Task: estimate the DFT (PBEsol) result for Ba<sub>3</sub>SrO<sub>3</sub> in R3m.
Answer: bulk modulus B 37 GPa